Simulation summary

With rev-vdW-DF2, we obtain for MoO₂I on Mo(110) (remark: a bond is so stretched that an adsorbate may be little more than its pieces; some starts fell apart, so it may be short-lived) a shortest bond between an Mo atom of the adsorbate and an Mo atom of the surface of 2.42 Å, a shortest I-Mo distance (adsorbate I, surface Mo) of 2.83 Å, a shortest O-Mo distance (adsorbate O, surface Mo) of 2.11 Å and a length of the longest Mo-O bond within the adsorbed species of 2.18 Å.